Computed values

DFT-HSE06 predicts that Hg2Zn3Se4Te in R3m has a calculated band gap of 0.70 eV. DFT-HSE06 gives SrCo3 in #166 a net spin moment of 1.30 μ_B/atom. DFT-r2SCAN gives ordered IrRh2Al1.5Ga1.5 in #47 (uniaxially strained by +1.6% along [100]) an a-axis lattice constant of 3.045 Å, a lattice constant b of 5.945 Å, a lattice constant c of 8.938 Å, a ρ of 11.14 g cm⁻³, an average nearest-neighbor distance of 2.591 Å and a shortest bond length from Al to its first coordination sphere of 2.588 Å. r²SCAN+rVV10 gives SnBrI in #62 (under biaxial strain of +1.5% in the (001) plane) an average electron effective mass of 0.44 m_0. DFT-r2SCAN predicts that BaMgSbH in #129 has a calculated min. direct gap of 1.554 eV. SevenNet-l3i5 (machine-learned potential) gives RbBrF in #139 a Voigt–Reuss–Hill shear modulus of 7.24 GPa, a VRH Young's modulus of 19.19 GPa, an elastic modulus C11 of 28.16 GPa, an elastic modulus C12 of 9.53 GPa, an elastic modulus C13 of 11.39 GPa and an elastic modulus C33 of 48.83 GPa. DFT-HSE06 predicts that Sn3AsO4F3 in R3 has a calculated min. direct gap of 4.355 eV. SevenNet-l3i5 (machine-learned potential) predicts that TiPtO4 in P2/m (remark: without LO-TO splitting) has a highest-frequency Γ mode without LO–TO splitting of 754 1/cm. DFT (LDA) gives RuGe3O8 in #71 a net spin moment of 0.12 μ_B/atom. DFT-PBEsol predicts that Ta2Cr in #139 (uniaxially strained by +0.5% along [110]) has an average volume per atom of 15.5 Å3/atom. HSE06+D3 gives HfPt2S2Se4 in P3m1 (-0.8% biaxial strain in the (0001) plane) an average volume per atom of 21.8 Å3/atom. DFT-PBEsol gives Ir5CoAl4 in P4/mmm (+0.5% biaxial strain in the (001) plane) an average volume per atom of 13.3 Å3/atom. rMS-RPBEl gives HfFeAl5 in P4/mmm (-2.4% biaxial strain in the (110) plane) a strain energy of 14.22 meV per atom and a ⟨σ∥⟩ (tension positive) of -5.895 GPa. DFT-PBEsol gives WMoRuNi in #25 (under uniaxial strain of +1.6% in the [010] direction, other dimensions fixed) a density of states within about 0.2 eV of the Fermi energy of 0.970 states/eV per atom, a mean magnitude of the group velocity on the Fermi surface of 3.470 10⁵ m/s, a strain energy of 5.135 meV per atom and a σ_uniaxial (tensile > 0) of 7.690 GPa. WC gives SnCd5S3TeSe2 in Cm (remark: doubtful: it includes the strain energy of another functional's geometry) a formation energy per atom of -0.50 eV/atom. DFT-PBEsol predicts that Mo3Au2 in I4/mmm has a bulk elastic modulus of 218 GPa.